Computed values

r²SCAN with semicore states run on amorphous InGaZnO4 (cooled at 3 K/ps), O atom (bonded to 1 In, 1 Ga and 2 Zn at 1.92 to 2.17 Å), defect-free, quenched sample 1 (remark: such values missed their lab check; a learned potential made the glass) finished: ¹⁷O C_Q = 1.83 MHz